formula & system & theory & remark & area-normalised count of contacts from film hafnium to electrode ruthenium [per nm²] & closest Hf(film)···Ru(electrode) contact [Å] & avg. contact length, film Hf to electrode Ru [Å] \\
\hline
a shorted capacitor of polar (Pca21) Hf0.5Zr0.5O2 (001) between O-ended RuO2(100) electrodes & 8 cation planes thick, ordered alloy, rutile RuO2 strained to fit the film, abrupt single-domain model, polarization counted from cubic fluorite, with 1 O removed for each outermost cation at its top interface, polarized toward the top interface, at the interface that the polarization points away from & r2SCAN+rVV10 & not checked against measurements; an electrode reconstructed; the film reconstructed here & 6.3 & 3.07 & 3.21 \\